Computed values

According to r²SCAN, a Zn atom (bonded to 4 O; to 5 O without the defect; 2.34 Å from the defect) at interstitial H (charge +1; as a hydroxyl; nearest metals Zn at 2.3 Å, Zn at 2.3 Å, Zn at 2.6 Å, Zn at 2.6 Å and In at 2.8 Å) in InGaZnO<sub>4</sub> with an amorphous structure (remark: not checked against measurements; a learned potential made the glass; without the cell's charged background, about 0.2 eV higher per unit of positive charge; with the core hole its sign may differ) has an initial-state chemical shift of the Zn 1s binding energy from its mean in the defect-free film of 0.38 eV and a Zn 1s BE shift (initial state only, same atom, defective minus pristine) of 0.12 eV.